First-principles data

crystal & space group & system & functional & remark & result \\
\hline
AuAlS$_{2}$ & P2/c & (010) facet, 7.1 Å thick film & HSE03 & doubtful: it includes the strain energy of another functional's geometry & E$_{surf}$ 0.09 J/m^2 \\
MgRhCu$_{2}$ & P4/mmm & neutral Mg monovacancy, pure-element reservoirs, 32-atom supercell & r2SCAN+SOC & doubtful: it includes the strain energy of another functional's geometry & energy of formation 2.69 eV \\
V$_{6}$IrAl & Pm$\bar{3}$ & neutral vanadium monovacancy, pure-element reservoirs, 32-atom supercell & rev-vdW-DF2 & doubtful: it includes the strain energy of another functional's geometry & energy of formation 2.96 eV \\
TiHf$_{5}$C$_{5}$N & P2/m & neutral C interstitial, pure-element reservoirs, 24-atom supercell & r2SCAN meta-GGA & - & energy of formation 4.20 eV \\